First-principles data

Si(001)/SiO2 system, Si dangling bond (backed by three Si, a centre of the Pb family) near the interface, 1.0 Å deep in the Si from interface 1, EF = Ev(Si), H2-molecule reservoir
functional: HISS
remark: one site in one model; not checked against measurements
formation energy of the defect in charge state +1 relative to the same site passivated by hydrogen: 1.52 eV
formation energy of the defect in charge state 0 relative to the same site passivated by hydrogen: 1.28 eV
formation energy of the defect in charge state -1 relative to the same site passivated by hydrogen: 2.38 eV

Si dangling bond back-bonded to three O atoms near the interface of SiO2 on Si0.75Ge0.25(110) strained to Si, 4.3 Å into the amorphous SiO2 from interface 2, Fermi level at the VBM of Si0.75Ge0.25, against H2 molecules
functional: r2SCAN meta-GGA
remark: one site in one model; a lower electronic state wasn't relaxed; not checked against measurements
formation energy of the defect in charge state -1 relative to the same site passivated by hydrogen: 3.27 eV